formula, symmetry, case, functional, remark, result
ordered Sc0.4In0.6N, "Imm2, no. 44", -, r2SCAN meta-GGA, -, lowest ω_opt(Γ) (< 0 if imaginary) 79.44 cm^-1; mean clamped-ion dielectric constant 6.609; long-wavelength index of refraction (isotropic average) 2.571
Ge3PbSi3Sn, "Pm, no. 6", -, HSE06 hybrid DFT, -, ΔE_f 0.19 eV per atom
PbSiSn2, "P-6m2, no. 187", uniaxial strain ε = -3% along [0001], DFT (PBEsol), doubtful, average DOS within approximately ±0.2 eV of the Fermi level 0.207 states/eV per atom
LaO8Y3, "Cm, no. 8", -, HSE06 hybrid DFT, -, mean nearest-neighbour (NN) distance of lanthanum for a coordination number of 4 2.356 angstrom; mean nearest-neighbour (NN) distance of yttrium for a coordination number of 4 2.229 angstrom